First-principles data

The reaction [C4H11Si]* + Ru(tmm)(CO)3 → [C4H11Si]Ru(tmm)(CO)2* + CO (Ru(tmm)(CO)3 = tricarbonyl(trimethylenemethane)ruthenium) at a full inhibitor layer of butylsilane (bound by SiH3(nBu) → SiC4H11* + ½ H2; 5.6 per nm²) on bare TiN(100) slab (10 Pa gas pressure, 1.78 nm² cell) was studied in transition-state theory on r²SCAN+rVV10 (remark: not checked against measurements; from a constrained structure, not a true saddle; its electronic state is in doubt; other bonds change too; with estimated vibrations), where its log10 of the forward prefactor in s⁻¹ at 250 °C, with the adsorbed state as the initial state equals 11.3 and its log10[k(250 °C)/s⁻¹] for the adsorbed precursor state reacting equals -52.7. The reaction HfCl4 → HfCl3* + Cl* at a full inhibitor layer of butylamine (bound by BuNH2 → C4H10N* + ½ H2; 6.1 per nm²) on clean W(110) (10 Pa gas pressure, 1.48 nm² cell) was studied in transition-state theory on r²SCAN+rVV10 (remark: not checked against measurements; a higher saddle may lie on the way; from a constrained structure, not a true saddle; the top may be a constrained point on the way into the layer; with estimated vibrations), where its log10 of the forward prefactor in s⁻¹ at 250 °C, with the adsorbed state as the initial state equals 11.3 and its log10 of the back-reaction rate constant in s⁻¹ at 250 °C equals -0.4. The reaction O-H* + LaCp3 → O-La(C5H5)2* + CpH (LaCp3 = tris(cyclopentadienyl)lanthanum) at a full inhibitor layer of aniline (bound by aniline + OH* → C6H6N* + H2O; 4.2 per nm²) on amorphous HfO2 with 6.7 OH per nm² (1.19 nm² cell, gas at 10 Pa) was studied in transition-state theory on r²SCAN+rVV10 (remark: not checked against measurements; a surface atom is drawn up, over an unknown barrier; an unconfirmed saddle; one patch of a glass that a learned potential made; with estimated vibrations), where its log10 of the forward prefactor in s⁻¹ at 250 °C, with the adsorbed state as the initial state equals 11.5 and its log10[k(250 °C)/s⁻¹] for the adsorbed precursor state reacting equals -15.5. Within transition-state theory on r²SCAN+rVV10, the reaction [C4H9S]* + Ru(acac)2(CO)2 → [C4H9S]Ru(acac)2(CO)* + CO (Ru(acac)2(CO)2 = bis(acetylacetonato)dicarbonylruthenium) at a full inhibitor layer of butanethiol (bound by BuSH → C4H9S* + ½ H2; 5.7 per nm²) on clean Ru(0001) (10 Pa gas pressure, 1.57 nm² cell) (remark: not checked against measurements; from a constrained structure, not a true saddle; with estimated vibrations) is found to have a log10 of the forward prefactor in s⁻¹ at 250 °C, with the adsorbed state as the initial state of 11.4 and a log10[k(250 °C)/s⁻¹] for the adsorbed precursor state reacting of -62.4. The reaction [C6H5N]H* + HfCp(OMe)3 → [C6H5N]Hf(C5H5)(OMe)2* + MeOH (HfCp(OMe)3 = (cyclopentadienyl)trimethoxohafnium) at a full inhibitor layer of aniline (bound by aniline → C6H6N* + ½ H2; 5.4 per nm²), less one molecule per cell, on clean Cu(111) (10 Pa gas pressure, 1.48 nm² cell) was studied in transition-state theory on r²SCAN+rVV10 (remark: not checked against measurements; with estimated vibrations), where its log10 of the forward prefactor in s⁻¹ at 250 °C, with the adsorbed state as the initial state equals 10.5 and its log10[k(250 °C)/s⁻¹] for the adsorbed precursor state reacting equals -14.1.